- NbW2Pt2Al4 (C222), at 8 GPa: DFT-r2SCAN (remark: doubtful: the average over energy may be far from the value at the Fermi level itself, and can even change the other way) density of states within about 0.2 eV of the Fermi level 0.615 states/eV per atom
- CuInTe2 (Pmn21), -3% biaxial strain in the (001) plane: DFT-r2SCAN longest distance from Cu to its first shell of neighbours 2.606 Å, strain normal to the (001) plane 3.596 %
- Ni3CuSn3 (Cm): MACE-MPA-0 (machine-learned potential) bulk modulus 95 GPa
- Zn3P2O8 (P-1): B3PW91 calculated band gap 5.47 eV
- CrPd12Sn3 (P4/mmm): SevenNet-l3i5 (machine-learned potential) (remark: without LO-TO splitting) highest zone-center phonon frequency 217 cm⁻¹
- Cs3RbK2As2 (P3m1), on the lattice of Cs3RbK2Sb2: PBEsol+D3(BJ) density of states within about 0.2 eV of the Fermi level 0.914 states/eV per atom
- MgCdCo2Ni2In2 (P-4m2), at 6 GPa: MS-PBEl density of states within about 0.2 eV of the Fermi level 0.475 states/eV per atom, spin polarisation near the Fermi level -17.18 %, largest spin moment on one atom 1.349 μB
- Mn3In2Si (Cmmm): DFT (LDA) (remark: doubtful: the cells may differ in a second way, such as a distortion that only some of them made, so their differences needn't come from the stated change) largest spin moment on one atom 2.812 μB